Calculations on GeSi3O8 (Pmmm) with rigid-ion Morse (force field) yield a volume per atom of 8.6 A^3/atom.